Calculated properties

gaseous H2O2, name: hydrogen peroxide | G0W0@ωB97X-D3(BJ)//ωB97X-D3(BJ) (remark: not checked against measurements) | binding energy of occupied level 6 (counted from the highest, with levels of like energy grouped): 29.3 eV | binding energy of occupied level 7 (counted from the highest, with levels of like energy grouped): 35.4 eV
gaseous SeO3, name: selenium trioxide | G0W0@ωB97X-D3(BJ)//ωB97X-D3(BJ) (remark: not checked against measurements) | binding energy of occupied level 6 (counted from the highest, with levels of like energy grouped): 21.2 eV | binding energy of occupied level 7 (counted from the highest, with levels of like energy grouped): 31.7 eV | binding energy of occupied level 8 (counted from the highest, with levels of like energy grouped): 34.8 eV